Q: What does PBEsol give for V₂Ir₃Zn in P4/mmm?
A: The bulk modulus is 264 GPa.

Q: What does PBEsol give for Fe₅PtPd₃Ni in P4mm?
A: The bulk modulus is 206 GPa.

Q: What does PBEsol give for Hf₂ZnC in Cmcm?
A: The bulk modulus is 148 GPa.

Task: estimate the MACE-MPA-0 (machine-learned potential) result for SrMg₆Al₂ in P4/mmm.
Answer: bulk modulus 37 GPa

Q: What does r2SCAN give for MnIr3Al2 in P-3m1?
A: The bulk modulus is 239 GPa.

Q: What does PBEsol give for BaTiV₂O₈ in P3̄m1?
A: The bulk modulus is 76 GPa.

Q: What does PET-OMAD-S (machine-learned potential) give for LaTa₂Ru₃ in P4/mmm?
A: The bulk modulus is 170 GPa.

Task: estimate the vdW-DF2 result for NaF₃ in R3̄m.
Answer: bulk modulus 29 GPa

Q: What does PBEsol give for Pt8Ni in I4/mmm?
A: The bulk modulus is 280 GPa.

Task: estimate the PET-MAD-S 1.6 (machine-learned potential) result for Y2Pt4InAl in P-3m1.
Answer: bulk modulus 123 GPa

Q: What does MACE-MPA-0 (machine-learned potential) give for PtNi2Cu5 in I4/mmm?
A: The bulk modulus is 162 GPa.

Q: What does PBEsol give for Zn₂Sn₂P₃Sb in C2?
A: The bulk modulus is 65 GPa.

Q: What does HSEsol give for CaMnFeSi₂ in I4̄m2 (remark: doubtful)?
A: The bulk modulus is 77 GPa.

Q: What does PBEsol give for Sc₆MnGa₅ in Immm?
A: The bulk modulus is 94 GPa.

Q: What does PET-OMat-S (machine-learned potential) give for V8Sn in I4/mmm?
A: The bulk modulus is 157 GPa.

Task: estimate the PET-OMat-S (machine-learned potential) result for Sc₄Rh₂NiGa in R3̄m.
Answer: bulk modulus 111 GPa